RuAgCu$_{2}$ (Pmm2, no. 25); PET-OMAD-S (machine-learned potential); volume: 13.3 Å³ per atom
P$_{4}$Te$_{3}$ (R-3m, no. 166); PET-OMAD-S (machine-learned potential); volume: 21.2 Å³ per atom